Calculated properties

According to r2SCAN, Ru-for-Si substitution at the (211) twin boundary in C11b WSi2 (ground-state solute position, one solute per 0.85 nm² of boundary) has a shortest Ru-Si distance from the solute of 2.28 Å, a shortest Ru-W distance from the solute of 2.62 Å, a Bader charge of the Ru solute of -1.56 e, a Hirshfeld magnetic moment of the Ru solute of 0.00 μB and a Voronoi volume of the Ru solute of 13.6 Å³.

At the r2SCAN level, Ru in place of Ni at the Σ = 5 (310) symmetric tilt grain boundary (tilt axis [001]) in fluorite NiSi2 (ground-state solute position, one solute per 0.92 nm² of boundary) shows a shortest Ru-Si distance from the solute of 2.33 Å, a shortest Ru-Ni distance from the solute of 2.95 Å, a Bader charge of the Ru solute of -1.07 e and a Voronoi volume of the Ru solute of 13.6 Å³.